Calculated properties

r²SCAN gives PrGa5 intermetallic in I4/mmm, no. 139 (spin-restricted) a volumetric mass density of 6.76 g/cm³ and a density of states at the Fermi energy of 0.212 per eV per atom.
r²SCAN gives CaAu3Si (calcium gold silicide) in P4/nmm, no. 129 a net magnetization of 0.00 Bohr magnetons per atom.
diffusion Monte Carlo on cohesion (with LDA's fixed nodes) gives CF-type monocalcium aluminate a DMC cohesive energy of 6.17 eV per atom.
r²SCAN gives Ni3FeS4 (nickel iron sulfide) in P-43m, no. 215 a volumetric mass density of 4.39 g/cm³, an energy relative to the most stable decomposition products of 43 meV/atom, an energy of cohesion of 4.26 eV per atom and a density of states at the Fermi energy of 0.50 per eV per atom.
r²SCAN with spin-orbit coupling, self-consistent gives Zr3V2Ge3 (zirconium vanadium germanide) in P6_3/mcm, no. 193 a K (self-consistent r2SCAN+SOC) of -0.708 MJ/m³ and a self-consistent r2SCAN magnetic anisotropy energy per magnetic atom of -0.309 meV.
r²SCAN gives the (001) surface plane of Ta3Pd7Au2 intermetallic in I4/mmm, no. 139 an electron work function of 3.94 eV.
r²SCAN predicts that HfMn intermetallic in Pm-3m, no. 221 has a largest local moment of 3.29 μB, a volume magnetization μ_0M of 0.78 T, an abs((N_↑ − N_↓)/(N_↑ + N_↓)) at E_F of 59 % and a min(E_non-FM) − E_FM of 4 meV per magnetic atom.
r²SCAN gives the (113) surface of Fe4Ni in Fmmm a surface energy per unit area of 2.50 J/m2.
r²SCAN gives MoRu3 in P-6m2 a B_0 of 315 GPa.
r²SCAN predicts that GeV4Te4S4 in F-43m has an energy of the lowest non-altermagnetic order relative to the lowest altermagnetic order of -5.0 meV per magnetic atom.
r²SCAN+rVV10 predicts that the Ba2Ca2P2O (001) surface in I4/mmm, no. 139 has a surface energy per unit area of 0.44 J/m2.
r²SCAN predicts that YNi5Ga7 intermetallic in Imm2, no. 44 has a calculated band gap E_g of 0.00 eV.